Simulation summary

Ti3S4Se2 in P3m1, no. 156, on the lattice of W3S4Se2 | r2SCAN+D3(BJ) | density of states within about 0.2 eV of the Fermi level 0.252 states/eV per atom